First-principles data

Formula; Space group; Case; Functional; Remark; Electron effective mass [m_e]
C4 Cl3 Co1 O4 Si1; R3, #146; ε_[11-20] = +1.5%, uniaxial; r2SCAN+rVV10; -; 6.79
GaSbO4; Pnc2; -; LDA; doubtful; 0.21